Simulation summary

Q: What does HISS+SOC give for the (001) surface of Li9BiSb2 in Immm (6.9 Å film)?
A: The ionization potential is 4.14 eV.

Q: What does PBEsol+D3(BJ) give for the (11-20) surface of rhombohedral KO3I in #160 (slab thickness = 6.2 Å)?
A: The ionization potential is 6.16 eV.